Computed values

LAK on r²SCAN geometries gives an O atom (bonded to 2 Ga and 1 Zn; 2.88 Å from the defect) at interstitial H (charge -1; as H on metal; nearest metals Zn at 1.6 Å, In at 2.0 Å, In at 3.3 Å, Ga at 3.4 Å and In at 3.6 Å) in amorphous InGaZnO_x (In/Ga/Zn molar ratio 2/2/1) (remark: such values missed their lab check; a learned potential made the glass; usually not the lowest form at this charge; includes a lasting rearrangement of the glass; the sign means little, as η is near 1) an oxygen-17 quadrupolar coupling C_Q of 4.66 MHz.
ωB97M-V/SMD//B3LYP-D4 gives the aqueous-phase reaction between H2O and Si(SiH3)3(OSiH3) forming Si(OH)(SiH3)2(OSiH3) and SiH4 (un-ionized molecules at 1 M in pure water, without explicit solvation) (remark: checked against only a few measurements) a ΔrG(25 °C) of -99.6 kJ/mol and a change in electronic energy on reaction of -83.4 kJ/mol.
transition-state theory with Eckart tunneling on ωB97M-V//ωB97X-D3(BJ) (ωB97X-V for some structures) gives the gas-phase reaction MoOF4 + cyclo[CH2SiH2CH2SiH2] → MoO(CH2SiH2CH2SiH2F)F3 (second reactant: a molecular model of a carbosilane ring of two Si; surface modeled: a low-k organosilicate) (remark: not checked against measurements) a log10 of the high-pressure-limit rate constant (cm³ molecule⁻¹ s⁻¹) at 100 °C of -26.9, a log10 of the high-pressure-limit rate constant (cm³ molecule⁻¹ s⁻¹) at 200 °C of -24.2, a log10 of the high-pressure-limit rate constant (cm³ molecule⁻¹ s⁻¹) at 300 °C of -22.5 and a log10 of the high-pressure-limit rate constant (cm³ molecule⁻¹ s⁻¹) at 400 °C of -21.2.
rev-vdW-DF2 predicts that an ordered monolayer of the carboxylic acid C13H23F3O2 (R-COOH → RCOO* + ½ H2, R = 12,12,12-trifluorododecyl) on bare Mo(110) (3.58 molecules per nm², 1 per cell) (remark: not checked against measurements) has a work function Φ of the uncoated substrate of 4.86 eV.
HSE06 hybrid DFT predicts that B on C's site in 4H-SiC in P63mc (4H polytype, charge +1, spin 1, on the quasi-cubic site of C, about Cs symmetry) (remark: the ground state is unsure) has a net unpaired spin on all boron atoms combined of 0.58 electrons, a net unpaired spin on all carbon atoms combined of 1.07 electrons and a net unpaired spin on all silicon atoms combined of 0.34 electrons.
PBE0-D3(BJ) gives the gas-phase reaction In(NEtMe)3 → In(NEtMe)2 + NEtMe an interatomic distance from indium to the nitrogen atom of the leaving ligand in the reactant of 2.035 Å, a total Mayer-Wiberg bond order to the leaving ligand of 0.84, a relaxed bond stiffness (inverse compliance) of the bond being cleaved of 235 N/m, an atoms-in-molecules (AIM) charge on the leaving ligand in the reactant of -0.52 e and a De (frozen fragment geometries) of 232 kJ/mol.
RPBE//r²SCAN+rVV10 predicts that the etch step *Cu + *H → CuH(g) (the Cu is an adatom, and takes H from the terrace) on Cu(111) with 1.1×10¹⁴ H/cm² on its terrace (0.88 nm² surface cell) (remark: not checked against measurements; the product is barely a minimum) has a reaction energy with the products still adsorbed of 0.24 eV and an energy to desorb the gaseous product of 1.53 eV.
LAK on r²SCAN geometries gives a Ga atom (bonded to 4 O; 3.14 Å from the defect) at interstitial H (charge -1; as a hydroxyl; nearest metals Zn at 2.6 Å, Zn at 2.6 Å, In at 2.7 Å, Ga at 2.8 Å and Ga at 3.1 Å) in amorphous InGaZnO4 of low density (4.75 g/cm³) (remark: such values missed their lab check; a learned potential made the glass; metals trap two of the electrons, and in HSE06 such forms are almost never as stable as charge +1) a ⁷¹Ga QCC (C_Q) of -15.4 MHz.
transition-state theory on rev-vdW-DF2//r²SCAN+rVV10 gives (1-ethyl-1,4-cyclohexadiene)(ethylbenzene)ruthenium adsorbed on a full inhibitor layer of acetic acid (bound by AcOH + OH* → C2H3O2* + H2O; 0.7 per nm²) on SiOCH model surface of methylated a-SiO2 (2.8 Si-CH3/nm², 1.4 OH/nm²) (surface cell area 1.45 nm², p = 10 Pa) (remark: not checked against measurements; crowded by its periodic images; one patch of a glass that a learned potential made; the slab may have a lower form; with estimated vibrations) a log10(θ) at adsorption-desorption equilibrium for the intact molecule, 250 °C, reactions ignored of -9.0.
ωB97M-V/C-PCM//B3LYP-D4 predicts that the oxidative attack of peracetic acid on the Si–Sn bond of SiH3–SnH3 (a cluster mimicking SiGeSn) in aqueous medium (oxidation in a single elementary step, 1 molar etchant, 3 more waters included explicitly) (remark: this method missed its lab check; the change with temperature is unreliable) has a lg(k/s⁻¹) per bond from Eyring theory at 80 °C and c(etchant) = 1 mol/L of -6.0.
optB88-vdW//rev-vdW-DF2 predicts that SiH3OC(CH3)(CHC(CH3)(O)) adsorbed on Co/Si-terminated CoSi(100) (remark: the same calculation in rev-vdW-DF2 missed its lab check on binding energies; a lower, chelated state may have been missed) has a harmonic Gibbs free energy of adsorption at 10 Pa and 200 °C of -1.31 eV, a harmonic Gibbs free energy of adsorption at 10 Pa and 300 °C of -0.99 eV and a harmonic Gibbs free energy of adsorption at 10 Pa and 400 °C of -0.67 eV.
PBEsol ΔSCF on r²SCAN geometries gives substitutional N adjacent to substitutional Zn in diamond cubic elemental silicon (charge -1, atom: N with 3 Si at 1.86 Å, part of the defect) (remark: such values missed their lab check; one k-point can split like atoms by about 0.3 eV) a N 1s BE shift referenced to the nitrogen-on-silicon defect with charge -1 of 0.49 eV.